DFT results

| Formula | Symmetry | System | Functional | Remark | Result |
|---|---|---|---|---|---|
| zircon-type YbAsO$_{4}$ | - | +3% strain along the [001] axis, no transverse cell relaxation | DFT (PBEsol) | doubtful | hole mass (harmonic mean over directions) 2.688 m_e |
| GaVO$_{4}$ | P1, No. 1 | - | DFT (PBEsol) | - | hole mass (harmonic mean over directions) 4.075 m_e |
| InGaSSe | - | isolated sheet, -0.75% in-plane biaxial strain | r2SCAN meta-GGA | - | hole mass (harmonic mean over directions) 0.678 m_e; energy relative to the unstrained cell 0.922 meV/atom; mean in-plane stress, positive in tension -0.336 N/m |
| KLiWO4 | I-4 | - | DFT (PBEsol) | doubtful | hole mass (harmonic mean over directions) 5.528 m_e |
| K$_{2}$Au$_{2}$ZrTe$_{4}$ | C222, No. 21 | - | DFT (PBEsol) | - | hole mass (harmonic mean over directions) 0.538 m_e; median energy of the optical transitions 2.887 eV |
| PbFCl-type LaSF | - | (001) in-plane biaxial strain of +1% | DFT (PBEsol) | - | hole mass (harmonic mean over directions) 1.022 m_e; energy relative to the unstrained cell 1.726 meV/atom; mean in-plane stress, positive in tension 1.476 GPa |
| Cs$_{2}$CaZn$_{2}$S$_{4}$ | C2/m, No. 12 | uniaxially strained by +1% along [010] | r2SCAN+D3(BJ)-ATM | doubtful | hole mass (harmonic mean over directions) 0.896 m_e |
| Ba$_{2}$C$_{3}$ | Pnnm, No. 58 | - | r2SCAN meta-GGA | - | hole mass (harmonic mean over directions) 0.993 m_e |
| Ca2BiTaO6 | Amm2 | - | rSCAN | doubtful | hole mass (harmonic mean over directions) 1.530 m_e |
| YGaO$_{3}$ | R3c, No. 161 | - | v2-sregTM | - | hole mass (harmonic mean over directions) 2.330 m_e |
| BaSiP$_{2}$O$_{8}$ | C2/m, No. 12 | (001) in-plane biaxial strain of -0.8% | r2SCAN meta-GGA | doubtful | hole mass (harmonic mean over directions) 2.105 m_e |
| CaSnTi$_{2}$O$_{6}$ | P4mm, No. 99 | - | optB88-vdW | doubtful | hole mass (harmonic mean over directions) 0.699 m_e |